DFT results

## WC-type molybdenum monocarbide
r²SCAN results
near-Fermi-level density of states (DOS, window half-width ≈ 0.2 eV): 0.193 states/eV per atom
average vF: 5.902 10⁵ m/s

## PbFBr in P4/nmm
WC results
remark: doubtful: it relaxed to a cell whose proportions differ from the given one's by over 8%
mh* (harmonic average over directions): 0.937 m_e

## VInC2 in P3m1, uniaxial strain ∥ [0001]: +1%
GGA-PBE results
atomic volume: 14.1 A^3/atom

## body-centered cubic platinum
rSCAN results
remark: doubtful: it includes the strain energy of another functional's geometry
energy relative to fcc: 99.34 meV per atom